DFT results

Within WC, a (010)-oriented surface of AsBa2GaSn (P21/m) (t_film = 9.2 Å) is found to have a conduction band minimum below the vacuum level of 2.69 eV. Within DFT (PBEsol), Al2As4Ga5In3P6 (C2) (remark: doubtful: it relaxed to a cell whose proportions differ from the given one's by over 8%) is found to have an effective mass of electrons of 0.08 m_e. A Pb atom occupying a Mg lattice site (PbMg) (next to 9 In and 3 Mg) in In3Mg4 (P63/m) (1/16 substitution) was studied in DFT (PBEsol), where its DOS within ~0.4 eV of EF equals 0.440 states/eV per atom. Within hybrid DFT (HSE06), Cd8Se5Te3 (P3m1) is found to have a calculated largest gap near EF of 0.941 eV and a calculated energy separation between the highest filled and lowest empty states of 0.941 eV. Within r²SCAN+D3(BJ), an In atom occupying a Zr lattice site (InZr) in PtS10Sn2Zr2 (P-3m1) (1/6 substitution) is found to have a lattice parameter along the a axis of 3.644 Å, a cell parameter along the c axis of 28.29 Å, a doped-site bond distance d_avg, averaged over the 6 nearest neighbours of 2.620 Å and a relative change in volume per atom of -1.117 %. A Mo atom occupying an Al lattice site (MoAl) in AlN (Fm-3m) (1/27 substitution) was studied in DFT (PBEsol), where its substitution energy equals 4.34 eV. A neutral Hf-on-Ga antisite (next to 8 Ga and 4 Zr) in HfZrGa6 (P4/mmm) (32-atom cell) was studied in hybrid DFT (HSE06), where its DOS within ~0.4 eV of EF equals 0.309 states/eV per atom. Within SCAN+rVV10, a Pb atom occupying a Si lattice site (Pb_Si) in A15 SiV3 (12.5% Pb doping) is found to have a DOS within ~0.4 eV of EF of 1.079 states/eV per atom. Within DFT (PBEsol), an In atom occupying a Cd lattice site (InCd) in Cd2O5Zn3 (R-3m) (1/8 substitution) is found to have a DOS within ~0.4 eV of EF of 0.030 states/eV per atom. Na4NiPtSe4 (Cm) was studied in PBEsol+DMFT, where its calculated band gap equals 0.65 eV. Within hybrid DFT (HSE06), Br2Cl6Cs3Ge2Rb (Amm2) is found to have an average distance between Rb and its 9 nearest neighbours of 3.596 Å. A (110)-oriented surface of Al3Ga7 (C2/m) (t_film = 15.3 Å) was studied in r²SCAN+D4, where its DOS within ~0.2 eV of EF equals 0.389 states/eV per atom. A neutral Ti-on-W antisite (TiW) (next to 4 Ta, 3 Ti and 1 W) in TaTiW2 (P-3m1) (36-atom host supercell) was studied in hybrid DFT (HSE06), where its DOS within ~0.4 eV of EF equals 0.805 states/eV per atom. Within v2-sregTM, a (010)-oriented surface of Se3YZr (P21/m) (t_film = 5.7 Å) is found to have a DOS within ~0.2 eV of EF of 0.517 states/eV per atom. A B atom occupying a N lattice site (BN) (site 4 of 4) in N7Nb4Ta3 (I4/mmm) (14.3% B doping) was studied in DFT (r2SCAN), where its DOS within ~0.4 eV of EF equals 0.380 states/eV per atom. AlCo4Mn3 (I4/mmm) was studied in DFT (PBEsol), where its DOS within ~0.4 eV of EF equals 0.675 states/eV per atom, its degree of spin polarisation around EF equals 77.77 % and its largest local spin magnetic moment μ_spin equals 2.789 Bohr magnetons. In5MgNi (P4/mmm) was studied in DFT (r2SCAN), where its DOS within ~0.4 eV of EF equals 0.407 states/eV per atom. A neutral Hg-on-S antisite in Hg4SSeTe2 (I-42m) (32-atom cell, from the pure elements) was studied in DFT (r2SCAN), where its defect formation energy equals 1.75 eV. Within DFT (PBEsol), V4W3Mn (P4/mmm) is found to have a lowest optical phonon frequency at Γ (imaginary shown as negative) of 62.04 cm^-1. Within DFT (r2SCAN), a (100)-oriented surface of IrSi2Ti2 (P4/mbm) (t_film = 9.1 Å) is found to have a DOS within ~0.2 eV of EF of 0.471 states/eV per atom. Within hybrid DFT (HSE06), Cd substituting for In (site 2 of 4) in In4AlPSb4 (Cm) (1 in 12) is found to have a calculated largest gap near EF of 0.679 eV and a calculated energy separation between the highest filled and lowest empty states of 0.000 eV. A neutral Sb-site vacancy (VSb) (7-fold site) in CaCu6Sb4 (P3) (33-atom cell, μi = μi(pure element)) was studied in DFT (LDA) (remark: doubtful: it includes the strain energy of another functional's geometry), where its defect formation energy equals 1.09 eV. Within PET-OMat-S (machine-learned potential), Hg2S4Si (I-42m) is found to have a C44 of 20.40 GPa, a ν (Hill average) of 0.322, a polycrystalline longitudinal sound velocity of 3.048 km/s, a transverse acoustic velocity vT in polycrystalline form of 1.564 km/s and an elastic-constant Debye temperature TD of 176.5 K. Within DFT (LDA), a (110)-oriented surface of Ga2MnO4 (C2/m) (t_film = 11.5 Å) (remark: not the ground state) is found to have a valence band maximum below the vacuum level of 4.62 eV. Within DFT (LDA), an In atom occupying a Pd lattice site (InPd) in L12 FePd3 (1/24 substitution) is found to have a DOS within ~0.4 eV of EF of 1.145 states/eV per atom, a degree of spin polarisation around EF of -58.83 %, a net spin magnetic moment per cell of 32.65 Bohr magnetons and a largest local spin magnetic moment μ_spin of 3.173 Bohr magnetons. Within DFT (r2SCAN), the (110) surface of Ta3Nb4Rh (P4/mmm) (9.2 Å film) is found to have an average nearest-neighbor distance of 2.730 Å, a separation of the film's two opposite outermost atomic planes of 6.920 Å and a minimum nearest-neighbour distance of 2.585 Å. AlNV3 (Cmcm) was studied in HISS, where its volume per atom equals 11.5 A^3/atom. Within PET-OMat-S (machine-learned potential), CrPt5 (P4/mmm) is found to have a lowest optical phonon frequency at Γ (imaginary shown as negative) of 49.51 cm^-1. NbTa2W9 (Immm) was studied in DFT (PBEsol), where its bulk modulus B0 equals 292 GPa. AlCoIr2 (P3m1) was studied in DFT (PBEsol) (remark: without LO-TO splitting), where its top zone-centre optical mode equals 370 cm^-1. Ba2NiF6 (P-3m1) was studied in DFT (r2SCAN), where its bulk modulus B0 equals 81 GPa. Within WC, an In atom occupying a Mg lattice site (InMg) (site 2 of 2) in Ba5CaMg4 (P4/mmm) (1/16 substitution) is found to have a DOS within ~0.4 eV of EF of 0.958 states/eV per atom.